When Ba2ZnSeO6 [No. 225] (ε_biax = +2.4% in the (001) plane) is calculated with PET-MAD-S 1.6+D3(BJ) (machine-learned potential), the strain energy is 6.120 meV per atom and the mean biaxial stress (tension positive) is 2.538 GPa.
When silver plumbite (Ag2PbO2) [No. 15] (ε_biax = +2.4% in the (010) plane) is calculated with r²SCAN, the strain energy is 5.476 meV per atom and the mean biaxial stress (tension positive) is 2.053 GPa.
When Na3MoO3F3 [R3] (-4.5% biaxial strain in the (0001) plane, other dimensions held) is calculated with GGA-PBEsol, the strain energy is 23.48 meV per atom and the mean biaxial stress (tension positive) is -7.049 GPa.
We ran GGA-PBEsol on Be3Zn3S5Se [No. 156] (ε_biax = +2% in the (0001) plane) and found that its strain energy is 6.991 meV per atom and its mean biaxial stress (tension positive) is 3.175 GPa.
When TaVCu6Zn4 [I4/mmm] (+3.6% shear strain between [110] and [001]) is calculated with PET-OMAD-S (machine-learned potential), the strain energy is 5.042 meV per atom and the shear stress σ_s is 3.533 GPa.
We ran GGA-PBEsol on GeGa2O4 [No. 40] (ε_biax = -1% in the (010) plane) and found that its strain energy is 1.220 meV per atom and its mean biaxial stress (tension positive) is -1.349 GPa.
We ran r²SCAN on SrZn2F6 [No. 162] (under uniaxial strain of +2% in the [1-100] direction) and found that its strain energy is 1.028 meV per atom and its axial stress under uniaxial loading (tensile positive) is 1.176 GPa.
When Na2Bi2O2SSe [P4mm] (+0.75% uniaxial strain along [001]) is calculated with PET-OMAD-S+D3(BJ) (machine-learned potential), the strain energy is 0.230 meV per atom and the axial stress under uniaxial loading (tensile positive) is 0.552 GPa.
We ran BEEF-vdW on Ca4OS3 [No. 31] ([100]–[010] shear strain: +2.4%) and found that its strain energy is 0.195 meV per atom and its shear stress σ_s is 0.099 GPa.
We ran PET-OMAD-S (machine-learned potential) on Cd5SSeTe3 [R3m] (+1.6% uniaxial strain along [0001]) and found that its strain energy is 1.386 meV per atom and its axial stress under uniaxial loading (tensile positive) is 0.903 GPa.
When Ti3InN [Pm-3m] (+4.5% uniaxial strain along [001]) is calculated with SCAN (remark: doubtful), the strain energy is -3.710 meV per atom.
When Ga2SeTe2 [No. 44] ((001)-plane biaxial strain: +3%, cell clamped out of plane) is calculated with r²SCAN, the strain energy is 12.31 meV per atom and the mean biaxial stress (tension positive) is 2.010 GPa.